AuI₂Na₃ (space group I4/mmm, No. 139); GGA-PBEsol; hole mass (harmonic mean over directions): 1.258 m_e; shear modulus (Hill average): 8.79 GPa; Young's modulus (Hill average): 22.66 GPa; elastic constant C11: 29.62 GPa; elastic constant C12: 18.09 GPa